Calculated properties

We ran r2SCAN meta-GGA on TiNi4Si2 (P4_2/mnm, #136) and found that its enthalpy of formation is -0.6 eV/atom.
We ran r2SCAN meta-GGA on BaMg2Zn4Al (R-3m) and found that its enthalpy of formation is -0.1 eV/atom.
When LaY2Te4 (Cmcm, #63) is calculated with r2SCAN+rVV10, the enthalpy of formation is -1.7 eV/atom.
When SrTa2O3(PO4)2 (R-3m, #166) is calculated with r2SCAN meta-GGA, the enthalpy of formation is -2.9 eV/atom.
When AcRhPbO (P4/nmm, #129) is calculated with r2SCAN meta-GGA, the enthalpy of formation is -1.8 eV/atom.
When ErPtSb (F-43m) is calculated with r2SCAN meta-GGA, the enthalpy of formation is -1.4 eV/atom.
When Cd3BeTe4 (I-42m, #121) is calculated with r2SCAN+rVV10, the enthalpy of formation is -0.5 eV/atom.
When PuMgNi2As2 (P-3m1, #164) is calculated with r2SCAN meta-GGA, the enthalpy of formation is -0.7 eV/atom.